DFT results

MgFeAlO4 [Imma], Cl-for-O substitution (ClO) (next to 2 Al, 1 Fe and 1 Mg), 1 out of 16 by LDA (remark: doubtful) => net spin moment of the cell 0.038 μB, largest spin moment on one atom 3.780 μB
alpha-PbO2 [Pbcn], Y substituting for Pb, 1 in 8 by vdW-DF2 => net spin moment of the cell 1 μB, largest spin moment on one atom 0.096 μB
rhombohedral BiFeO3, Be-for-Fe substitution (BeFe), 1 out of 8 by r²SCAN => net spin moment of the cell 4 μB, largest spin moment on one atom 3.865 μB
Sr3Bi2 [R-3], Te-for-Bi substitution (TeBi), dopant: Te, 8.33% by PBEsol => net spin moment of the cell 1 μB, largest spin moment on one atom 0.045 μB
SnSi2Ge3 [P21], Nb substituting for Sn, 1 in 4 by PBEsol => net spin moment of the cell 0.990 μB, largest spin moment on one atom 0.643 μB
In5AlP2As4 [P3m1], neutral As vacancy defect (VAs) (site 4 of 4), 48-atom supercell by AM05 (remark: doubtful: the moment doesn't fit the electron count, so bands are partly filled on this k-mesh) => net spin moment of the cell 0.551 μB, largest spin moment on one atom 0.097 μB
Cd3InAlO6 [R3m], neutral Cd vacancy defect (VCd) (site 1 of 3), 33-atom supercell by r²SCAN+rVV10 => net spin moment of the cell 2 μB, largest spin moment on one atom 0.466 μB
In8Te2Se3S3 [Pm], neutral H interstitial, 32-atom cell by LDA (remark: doubtful: the moment doesn't fit the electron count, so bands are partly filled on this k-mesh) => net spin moment of the cell 0.645 μB, largest spin moment on one atom 0.255 μB